Computed values

rVV10 gives triclinic C14H14N4O6 (P-1) an electron effective mass of 4.15 m0.